| compound | symmetry | case | method | remark | result |
|---|---|---|---|---|---|
| homogeneous gas-phase ligand metathesis IrCl(CO)3 + SiH3N(CH3)2 → Ir(N(CH3)2)(CO)3 + SiH3Cl | - | - | ωB97X-D3(BJ) | - | entropy of the singlet transition state relative to the separated reactants at 298 K and 1 bar -194.1 J/(mol K); zero-point energy correction to the activation enthalpy from separated reactants (singlet pathway) 4.9 kJ mol⁻¹ |
| SiO2-on-Si3N4 structure | - | Si atom (bonded to 4 N at 1.69 to 1.90 Å; 4.9 Å from the defect's centre; 2.4 Å into the amorphous Si3N4 from the interface) at a Si dangling bond (backed by three N) with Al in place of the Si (charge 0; 1.8 Å into the amorphous Si3N4 from the interface) in a stack | PBEsol ΔSCF on HSE06 geometries | atoms' shifts narrowly missed their lab check; one small model of the interface; the frozen core made Si's shifts 12% too large in test molecules | Si 2p binding energy shift relative to the average inside the defect-free amorphous Si3N4 0.88 eV; Si 2p core-level shift in the initial-state approximation, relative to the average for atoms inside the amorphous Si3N4 in the absence of the defect 0.99 eV; ΔBE(Si 2p), final-state component, w.r.t. avg. BE inside defect-free a-Si3N4 -0.11 eV |
| hexagonal ruthenium | P63/mmc, hexagonal | randomly placed Re atoms on Ru sites, 6.2 per 100 lattice sites, atoms at rest, averaged over directions | r²SCAN + Kubo-Greenwood on PBEsol geometries | - | residual electrical resistivity 3.7 micro-ohm cm; ratio of residual resistivity ρ0 to defect content 0.59 μΩ cm per % of sites |
| complex between the products InCl3 and HF of the gas-phase InCl2F + HCl protolysis | - | singlet | PW6B95-D3(BJ)//ωB97X-D3(BJ) | not checked against measurements | 298 K enthalpy referenced to the isolated reactants -91.6 kJ mol⁻¹ |
| amorphous mixed oxide of indium, gallium and zinc in the atomic proportions 1:4:1 | - | O atom (bonded to 3 Ga; 2.53 Å from the defect) at interstitial H (charge -1; as H on metal; nearest metals Zn at 1.6 Å, Ga at 1.8 Å, Ga at 2.4 Å, Ga at 2.8 Å and Ga at 2.9 Å) | r²SCAN | not checked against measurements; a learned potential made the glass; usually not the lowest form at this charge; includes a lasting rearrangement of the glass; without the cell's charged background, about 0.2 eV higher per unit of positive charge; with the core hole its sign may differ | initial-state ΔBE(O 1s) vs. the O mean in the defect-free film 0.03 eV; O 1s binding energy shift in the initial-state approximation, relative to the same atom without the defect -0.28 eV |
| m-hafnium oxide | - | S_O-S_O complex, charge +1, spin 1/2, on the O site with 3 Hf at a mean 2.08 Å and the O site with 3 Hf at a mean 2.08 Å, about C1 symmetry, nucleus: O with 4 Hf at 2.17 to 2.24 Å, 2.78 Å from the atom with the most spin | PBEsol on HSE06 geometries | this charge is never the stable one | isotropic hyperfine parameter a for ¹⁷O -17.1 MHz; anisotropic part b of the ¹⁷O hyperfine interaction (A∥ = a_iso + 2b) -5.46 MHz; Voronoi spin population of the atom 0.039 electrons |
| reaction TaH2Cp2* → TaH2(Cp)* + (Cp)* on N-terminated ε-TaN(10-11) | - | - | harmonic transition-state theory on r²SCAN+rVV10//rev-vdW-DF2 | the same calculation in rev-vdW-DF2 missed its lab check on barriers; an adsorbate's ring lies on the surface, and has nearly left its metal | base-10 logarithm of the forward reaction rate constant in s⁻¹ at 200 °C 7.4; base-10 logarithm of the forward reaction rate constant in s⁻¹ at 300 °C 8.5; base-10 logarithm of the forward reaction rate constant in s⁻¹ at 400 °C 9.3 |
| amorphous In-Zn mixed oxide with a molar In-to-Zn ratio of 5:1 | - | In atom (with a share of the trapped electrons; neighbours O at 2.10, 2.15, 2.19, 2.33 and 2.60 Å; nearest metal In at 3.10 Å; 1.85 Å from the defect) at an O vacancy (charge 0; the missing O was bonded to 3 In; nearest metals In at 1.7 Å, In at 1.8 Å, In at 2.1 Å, In at 3.5 Å and In at 3.8 Å) | LAK on r²SCAN geometries | such values missed their lab check, which had only other elements; a learned potential made the glass; it may ionize in a larger cell | indium-115 quadrupolar coupling C_Q 236 MHz; electric-field-gradient (EFG) asymmetry η 0.46 |
| NbBr5 adsorbed on Si-terminated NbSi2(10-12) precovered with 6.5 CH3 per nm² | - | 1.53 nm² cell | rev-vdW-DF2 | this method missed its lab check on clean surfaces; the surface itself rearranges; includes a transfer of charge that depends on the cell, and is probably overstated; it may split as it lands; an adsorbed state may be short-lived; may include a further rebuilding of the surface; it binds differently on the clean surface | change in E_ads with respect to the pristine surface (positive = less strongly bound) 1.87 eV |
| amorphous mixed oxide of indium, gallium and zinc in the atomic proportions 1:1:2 | - | O atom (bonded to 1 In, 1 Ga and 2 Zn; 2.54 Å from the defect) at interstitial H (charge -1; as a hydroxyl; nearest metals Zn at 2.4 Å, In at 2.6 Å, In at 2.7 Å, Ga at 2.9 Å and Zn at 2.9 Å) | r²SCAN | not checked against measurements; a learned potential made the glass; it may ionize in a larger cell; metals trap two of the electrons, and in HSE06 such forms are almost never as stable as charge +1; includes a lasting rearrangement of the glass; without the cell's charged background, about 0.2 eV higher per unit of positive charge; with the core hole its sign may differ | initial-state ΔBE(O 1s) vs. the O mean in the defect-free film 0.37 eV; O 1s binding energy shift in the initial-state approximation, relative to the same atom without the defect 0.13 eV |
| interstitial H near the interface of amorphous SiO2 on monolayer MoS2 | - | 0.4 Å into the monolayer MoS2 from interface 2, bonded to 1 O at charge +1, bonded to 1 S at charge -1, Fermi level at the VBM of monolayer MoS2, against H2 molecules | HISS | one site in one model; includes a wider rearrangement of the stack; not checked against measurements | formation energy, charge state +1 -0.58 eV |
| hexagonal intermetallic Al3Y | P63/mmc, hexagonal | randomly placed Y atoms on Al sites, 6.2 per 100 lattice sites, or 8% of the Al sites | r²SCAN on PBEsol geometries | - | approximate relative contribution of yttrium to the PDOS at EF 77 %; approximate relative contribution of aluminum to the PDOS at EF 23 % |
| Ge(100)-(2×1), with one H on each dimer atom | - | reaction Ge-H* + MgCp2 → Ge-Mg(C5H5)* + CpH (ligand exchange on a hydrogen-ended surface), 1.28 nm² cell | transition-state theory on HSE06-D3(BJ)//r²SCAN+rVV10 | not checked against measurements | common logarithm of the rate constant in s⁻¹ for the adsorbed reactant to cross the barrier at 100 °C -0.8; common logarithm of the rate constant in s⁻¹ for the adsorbed reactant to cross the barrier at 200 °C 2.1; common logarithm of the rate constant in s⁻¹ for the adsorbed reactant to cross the barrier at 300 °C 4.0; common logarithm of the rate constant in s⁻¹ for the adsorbed reactant to cross the barrier at 400 °C 5.4 |
| a-InGaZnO4 (low density, 5.24 g/cc) | - | Ga atom (neighbours O at 1.82, 1.90, 1.91 and 2.31 Å; H at 1.64 Å; nearest metal In at 3.02 Å; 1.64 Å from the defect) at an O vacancy holding two H (charge 0; as two H on metals; the missing O was bonded to 1 In, 1 Ga and 1 Zn; nearest metals Ga at 1.7 Å, Zn at 2.0 Å, In at 2.6 Å, Zn at 3.0 Å and In at 3.6 Å) | r²SCAN | not checked against measurements; a learned potential made the glass; includes a lasting rearrangement of the glass; with the core hole its sign may differ | initial-state ΔBE(Ga 1s) vs. the Ga mean in the defect-free film 0.45 eV; Ga 1s binding energy shift in the initial-state approximation, relative to the same atom without the defect 0.69 eV |
| tetragonal Ti2CN | I41/amd, tetragonal | Re–vacancy pair moving on the Ti sublattice, an ordered alloy | RPBE on r²SCAN geometries | not checked against measurements | Eb(solute–vacancy), with Eb > 0 for attraction 0.50 eV |
| amorphous In-Ga oxide (In:Ga = 1:5) | - | hydroxyl's O at interstitial H (charge -1; with two electrons trapped on metals) | HSE06 on r²SCAN geometries | such values missed their lab check; a learned potential made the glass; some sites may ionize in a larger cell; some sites aren't minima in HSE06; most sites include a lasting rearrangement of the glass; most sites are probably less stable than at charge +1 | mean abs(C_Q) of ¹⁷O bonded to 1 In and 1 Ga (12 sites) 6.37 MHz; mean abs(C_Q) of ¹⁷O bonded to 1 In and 2 Ga (3 sites) 6.33 MHz |
| amorphous In-Ga oxide (In:Ga = 3:1) | - | In atom (bonded to 5 O at 2.07 to 2.19 Å), defect-free, quenched sample 7 | r²SCAN with semicore states | such values missed their lab check, which had only other elements; a learned potential made the glass | indium-115 quadrupolar coupling C_Q 384 MHz |
| reaction Ti(N(CH3)2)2Cl2* + Si* → Ti(N(CH3)2)2Cl* + SiCl* on Si/Ti-terminated Ti5Si3(0001) | - | - | harmonic transition-state theory on RPBE//rev-vdW-DF2 | the program warned about an electronic state; the barrier may be far too high, as the path may not begin at the reactant's lowest pose; only an estimate, as no saddle converged | log10 k_fwd (s⁻¹ per site, unit coverages) at 200 °C 2.7; log10 k_fwd (s⁻¹ per site, unit coverages) at 300 °C 4.5; log10 k_fwd (s⁻¹ per site, unit coverages) at 400 °C 5.8; log₁₀(k_−1/s⁻¹), reverse step, per site with θ = 1 for each reacting adsorbate, T = 300 °C 3.2 |
| In dangling bond (backed by two P and one O) with Si in place of the In near the interface of HfO2 on In-terminated InP(001) | - | 1.0 Å into the InP from interface 2, the lower cation-terminated (001) face of InP against HfO2 | TASK | one site in one model; the same calculation in HSE06 missed its lab check | E(+2/0) − EV, with EV of InP 1.59 eV |
| [TaO(C2H3O2)2(OH)2(H2O)]⁻(aq) | - | distorted octahedral, singlet, ligand bound by 2 carboxyl O; ligand, in any protonation state: acetate | ωB97M-V/SMD//B3LYP-D4 with no outer waters | - | lowest Ta–O(carboxyl) Wiberg bond index 0.30; max WBI(Ta–O_carboxyl) 0.48; Ta–O(oxo) WBI 1.70; WBI_min(Ta–OH) 0.83; greatest Wiberg bond index from Ta to a hydroxido ligand 0.84; Wiberg bond index (WBI) of the Ta–water bond 0.38 |
| cubic cobalt disilicide | Fm-3m, cubic | cleavage through a sheet of Ti on Co sites in the (111) plane, fluorite-type structure, 2.05 Ti per nm² or 1 per 4 primitive cells of the plane, neutral cell, cut between atomic planes 1.53 Å apart, with Si outermost on both sides | RPBE on rescaled r²SCAN geometries | not checked against measurements | change in relaxed ideal work of fracture per Ti atom (energy at the new surface minus that in the bulk, negative if embrittling) -0.95 eV; relative change in relaxed W_sep vs. the pure crystal -11.5 %; relaxed W_sep (total for the two surfaces) 2.32 J/m² |
| gaseous In(OH)(Me-amd)2 | - | name: bis(N,N'-dimethylacetamidinato)(hydroxo)indium | ωB97X-D3(BJ) | - | In–O distance 2.007 angstrom; length of the shortest bond between central In and ligand N 2.184 angstrom; longest center-to-ligand In–N distance 2.254 angstrom; smallest angle subtended at indium by two bonded nitrogen atoms 60 deg; maximum N-In-N angle 146 deg; smallest nitrogen–indium–oxygen angle 106 deg |
| decomposition of CH3CH2OH* to CH2CH2OH* + H* over Mo(110) in the presence of coadsorbed cyclopentadienyl (Cp) at 2.3 nm⁻² | - | 1.75 nm² cell | optB88-vdW//rev-vdW-DF2 | not checked against measurements | ΔE_rxn (species adsorbed separately) -0.23 eV |
| c-boron nitride | - | Mo_i center, neutral, 1e20 defects/cm³ | r²SCAN + T-matrix and Boltzmann transport | this method missed its lab check | thermal conductivity (lattice part, 200 K) 252 W m⁻¹ K⁻¹; thermal conductivity (lattice part, 400 K) 161 W m⁻¹ K⁻¹; thermal conductivity (lattice part, 600 K) 149 W m⁻¹ K⁻¹ |
| theta-alumina | C2/m, monoclinic | F_O-Ga_Al complex, charge 0, spin 1/2, on the Al site with 4 O at a mean 1.77 Å and the O site with 3 Al at a mean 1.83 Å, about Cs symmetry, nucleus: O with 3 Al at 1.76 to 1.88 Å, 3.19 Å from the atom with the most spin, mean of 2 alike | r²SCAN on HSE06 geometries | this charge is never the stable one | electric quadrupole interaction constant eQV_zz/h of O-17 2.99 MHz; Voronoi spin population of the atom 0.026 electrons |
| clean Pt(111) | - | Si atom (bonded to N and 3 C) of intact adsorbed SiMe3(NMe2), coverage 0.94 per nm² | r²SCAN+rVV10 | - | interatomic distance between bonded Si and N atoms 1.85 angstrom; d_min(Si–C) 1.85 angstrom; maximum bond distance r_max(Si–C) 1.88 angstrom; vertical position with respect to the top non-H surface atom prior to adsorption 3.5 angstrom |
| PtAl | P213 | free-standing 2.1 nm diameter [100] nanowire, 116 atoms per repeat, as Al58Pt58 | r²SCAN | - | density of states at the Fermi level 0.339 states/(eV atom) |
| interstitial O in amorphous In-Ga-Zn oxide (In:Ga:Zn = 3:1:1) | - | at a site where it rests at charge 0 as a peroxide ion, with O bonded to In at 2.23 Å, In at 2.26 Å, and O bonded to In at 2.08 Å, Ga at 2.14 Å | HSE06 (relaxed in HSE06) | a learned potential made the glass; not checked against measurements, and a related check on crystals missed; one site in one model; includes a lasting rearrangement of the glass | E_CBM - E(0/−) -0.07 eV; E_CBM - E(−/2−) 1.07 eV; E(0/2−) - E_VBM 1.98 eV; E(−/2−) - E_VBM 1.42 eV |
| the aqueous cleavage of the Si-Ge bond of Si(GeH3)2(OH)-GeH3 (a cluster model of SiGe) by HF2⁻ with NH4⁺ | - | 3 further explicit waters, etchant at 1 mol/L, its parts already together, associative path | LC-ωPBE-D3(BJ)/SMD//B3LYP-D4 | this method missed its lab check; no saddle was found, so a constrained structure stands in for it | Gibbs free energy of TS2 (Si–Ge bond cleavage) relative to the separated reactants at 25 °C 83.4 kJ mol⁻¹ |
| chlorine loss from adsorbed SiHCl3 (SiHCl3* → SiHCl2* + Cl*) on the Si-terminated C54-TiSi2(111) slab carrying 4.4 preadsorbed CH3CH(CH3)O/nm² | - | 1.36 nm² cell | harmonic transition-state theory on r²SCAN+rVV10//rev-vdW-DF2 | the same calculation in rev-vdW-DF2 missed its lab check on clean surfaces' barriers; the surface itself rearranges; the layer rearranges into a lower form than its reference; the layer has a lower arrangement that the search missed; counts from the reactant's rearranged layer; the search may have missed a lower arrangement of the layer; the barrier may be too low, as DFT didn't follow the whole path; a lower path may have been missed | base-10 logarithm of the forward reaction rate constant in s⁻¹ at 200 °C -6.6; base-10 logarithm of the forward reaction rate constant in s⁻¹ at 300 °C -3.2; base-10 logarithm of the forward reaction rate constant in s⁻¹ at 400 °C -0.8 |
| wurtzite zinc oxide | P63mc, hexagonal | Ga_Zn-N_O complex, in its lowest form at each charge | HSEsol | not checked against measurements | P_min (q = 0), lowest principal value of the elastic dipole tensor Pij (P > 0 for expansion) -0.5 eV; middle principal value of the elastic dipole tensor Pij at q = 0 (positive = expands the crystal) -0.2 eV; largest principal value of the elastic dipole tensor in charge state 0 (positive for lattice expansion) -0.1 eV |
| wurtzite aluminum nitride | - | Ca_Al-H_i complex, charge +1, spin 1/2, about C1 symmetry, nucleus: N with 3 Al at 1.90 to 1.94 Å and 1 Ca at 2.24 Å, with the most spin | HSE06 | - | site-projected net spin of p character (PAW sphere) 0.495 electrons |